Computed values

Q: What does RPBE give for W diffusion along the Σ5 (001) twist grain boundary in bcc Mo (remark: the same calculation in r2SCAN missed its lab check)?
A: The segregation energy from the energetically most favorable site in bulk molybdenum (negative if exothermic) is 0.03 eV.